DFT-r2SCAN run on orthorhombic YbRuB4 (space group Pbam, orthorhombic) finished: average net Bader charge per Yb atom = 1.57 e, average net Bader charge per Ru atom = 0.09 e, average net Bader charge per B atom = -0.41 e
r2SCAN+U run on orthorhombic KNa2NpO4 (space group Fmmm, orthorhombic) finished: average net Bader charge per K atom = 0.80 e, average net Bader charge per Na atom = 0.87 e, average net Bader charge per Np atom = 2.59 e, average net Bader charge per O atom = -1.28 e
DFT-r2SCAN run on ZrPtCu (space group I4mm) finished: average net Bader charge per Zr atom = 1.76 e, average net Bader charge per Pt atom = -1.43 e, average net Bader charge per Cu atom = -0.32 e
DFT-r2SCAN run on tetragonal Ba2Mg4Zn3In (space group P-4m2, tetragonal) finished: average net Bader charge per Ba atom = 1.17 e, average net Bader charge per Mg atom = 1.21 e, average net Bader charge per Zn atom = -1.82 e, average net Bader charge per In atom = -1.70 e